At the HSE06 level, Sc4Nb6Ge5As [Amm2] (far pair) shows an average DOS within approximately ±0.4 eV of the Fermi level of 0.400 states/eV per atom.
At the r2SCAN+D3(BJ) level, nitrogen at the selenium position (site 1 of 2) in niobium diselenide [P63/mmc] (3.12% N substitution) (remark: doubtful: the cells may differ in a second way, such as a distortion that only some of them made, so their differences needn't come from the stated change) shows an average DOS within approximately ±0.4 eV of the Fermi level of 0.544 states/eV per atom.
At the WC level, neutral calcium on the zinc site in CaZnGa3 [I-4m2] (25-atom supercell) shows an average DOS within approximately ±0.4 eV of the Fermi level of 0.252 states/eV per atom.
At the HSE06 level, nickel at the copper position in SrCuGa2Al [I-4m2] (substituted fraction x = 1/5) shows an average DOS within approximately ±0.4 eV of the Fermi level of 0.338 states/eV per atom.
At the r2SCAN level, Nb substituting for Sc in Sc2Hf2Co3 [R-3m] (1 in 8) shows an average DOS within approximately ±0.4 eV of the Fermi level of 0.594 states/eV per atom.
At the PBEsol level, a neutral missing rhodium atom (site 4 of 4) in Ta2MoRh9 [P4/mmm] (48-atom supercell) shows an average DOS within approximately ±0.4 eV of the Fermi level of 0.644 states/eV per atom.
At the LDA level, Sn2Pt3S3Se7 [P3m1] shows an average DOS within approximately ±0.4 eV of the Fermi level of 0.197 states/eV per atom.
According to r2SCAN+rVV10, cadmium at the copper position (site 1 of 3) in Ag5Cu3 [P4mm] (substituted fraction x = 1/12) has an average DOS within approximately ±0.4 eV of the Fermi level of 0.276 states/eV per atom.
According to r2SCAN, fluorine at the oxygen position in rhombohedral double perovskite Ba2LaIrO6 (substituted fraction x = 1/18) has an average DOS within approximately ±0.4 eV of the Fermi level of 0.291 states/eV per atom, a spin polarization near the Fermi level of -85.80 %, a total magnetization of the cell of 5 Bohr magnetons and a maximum spin magnetic moment on a single atom of 0.942 Bohr magnetons.
According to LDA+U, a neutral missing chromium atom (next to 8 V) in V3Cr5 [P4/mmm] (32-atom supercell) has an average DOS within approximately ±0.4 eV of the Fermi level of 0.766 states/eV per atom.
According to HSE06, phosphorus at the carbon position in V4In2CN [P-3m1] (substituted fraction x = 1/4) has an average DOS within approximately ±0.4 eV of the Fermi level of 0.449 states/eV per atom.
At the PBEsol level, a neutral Ag-on-Pt antisite in Mo6PtAg [Pm-3] (32-atom cell) shows an average DOS within approximately ±0.4 eV of the Fermi level of 0.867 states/eV per atom.
According to r2SCAN, LaAg4 [Cmcm] has an average DOS within approximately ±0.4 eV of the Fermi level of 0.562 states/eV per atom.
According to PBEsol, Y substituting for U in UTl3 [Pm-3m] (1 in 8) has an average DOS within approximately ±0.4 eV of the Fermi level of 1.552 states/eV per atom, a spin polarization near the Fermi level of 5.84 %, a total magnetization of the cell of 3.234 Bohr magnetons and a maximum spin magnetic moment on a single atom of 2.583 Bohr magnetons.
According to PBEsol, InNiBi [F-43m] has an average DOS within approximately ±0.4 eV of the Fermi level of 0.458 states/eV per atom.
According to r2SCAN, a neutral Li vacancy in LiRhGa2 [Fm-3m] (64-atom cell) has an average DOS within approximately ±0.4 eV of the Fermi level of 0.353 states/eV per atom.
At the rSCAN level, Cr3Si-type V3Pt shows an average DOS within approximately ±0.4 eV of the Fermi level of 1.167 states/eV per atom.
At the PBEsol level, a neutral Cu vacancy in Sc2CuAl [P4/mmm] (32-atom cell) shows an average DOS within approximately ±0.4 eV of the Fermi level of 0.772 states/eV per atom.
According to r2SCAN, CrRu2Sn [R-3m] (remark: doubtful: the average over energy may be far from the value at the Fermi level itself, and can even change the other way) has an average DOS within approximately ±0.4 eV of the Fermi level of 0.336 states/eV per atom.
According to HSE06, tungsten at the titanium position in ScTiNi4Al2 [P4/mmm] (substituted fraction x = 1/4) has an average DOS within approximately ±0.4 eV of the Fermi level of 0.436 states/eV per atom.
According to HSE06, neutral silicon on the tin site (next to 4 Sn) in ordered Si0.5Sn0.5 [P2/m] (24-atom supercell) has an average DOS within approximately ±0.4 eV of the Fermi level of 0.066 states/eV per atom.
According to r2SCAN, nitrogen at the carbon position (site 3 of 3) in Ti5RuAlC3 [R3m] (substituted fraction x = 1/12) has an average DOS within approximately ±0.4 eV of the Fermi level of 0.443 states/eV per atom.
At the HSE12s level, Ti5S4 [I4/m] shows an average DOS within approximately ±0.4 eV of the Fermi level of 0.542 states/eV per atom.
According to PBEsol, a neutral Hf interstitial in HfNi2Si3 [C2/m] (48-atom cell) has an average DOS within approximately ±0.4 eV of the Fermi level of 0.431 states/eV per atom.
At the LDA level, NaCl-type gallium telluride shows an average DOS within approximately ±0.4 eV of the Fermi level of 0.389 states/eV per atom.
According to vdW-DF-C09, a neutral Pd vacancy in Pd3TlH [Pm-3m] (40-atom cell) has an average DOS within approximately ±0.4 eV of the Fermi level of 0.138 states/eV per atom.
According to HSE06, palladium at the iridium position in Sc3Ir3Ge2Si [P31m] (substituted fraction x = 1/9) has an average DOS within approximately ±0.4 eV of the Fermi level of 0.234 states/eV per atom.
According to vdW-DF, niobium at the gallium position in V2GaC [P63/mmc] (substituted fraction x = 1/8) has an average DOS within approximately ±0.4 eV of the Fermi level of 0.578 states/eV per atom.
At the r2SCAN level, a neutral O interstitial in Y4ScP5 [I4/m] (30-atom cell) shows an average DOS within approximately ±0.4 eV of the Fermi level of 0.081 states/eV per atom.
At the AM05 level, a neutral missing gold atom (site 3 of 4) in CaAu4Al8Si [P4mm] (28-atom supercell) shows an average DOS within approximately ±0.4 eV of the Fermi level of 0.299 states/eV per atom.
At the HSE06 level, TiV5Sb2 [P-4m2] shows an average DOS within approximately ±0.4 eV of the Fermi level of 0.628 states/eV per atom.
According to HSE06, a neutral C interstitial in CaCo3B2 [P6/mmm] (36-atom cell) has an average DOS within approximately ±0.4 eV of the Fermi level of 0.187 states/eV per atom.